DFT results

formula; case; method; remark; desorption energy of the gaseous product [eV]
β-Si3N4(0001) with 6.0 NH2 and 6.0 NH per nm²; reaction N-H* + Ta(NtBu)(NEt2)3 → N-Ta(NtBu)(NEt2)2* + HNEt2 (first ligand exchange), 1.50 nm² cell; ωB97M-V//r2SCAN+rVV10; "not checked against measurements; includes a rearrangement after desorption"; -0.32